Computed values

| crystal | space group | functional | result |
|---|---|---|---|
| Ge2La6Se3Si | C2/m | r²SCAN+rVV10 | electrons per atom (filled shells, La 5d) 2.0; electrons per atom (filled shells, La 4f) 0.1; band centre from the Fermi level (filled shells, La 4f) -1.33 eV; electrons per atom (filled shells, Ge 4s) 1.4; band centre from the Fermi level (filled shells, Ge 4s) -7.09 eV; electrons per atom (filled shells, Ge 4p) 3.1 |
| O7SbSm3 | Cmcm | DFT-r2SCAN | electrons per atom (filled shells, Sm 5d) 1.2; band centre from the valence band top (filled shells, Sm 5d) -2.39 eV; electrons per atom (filled shells, Sb 5s) 0.7; band centre from the valence band top (filled shells, Sb 5s) -7.91 eV; electrons per atom (filled shells, Sb 5p) 1.1; band centre from the valence band top (filled shells, Sb 5p) -4.57 eV |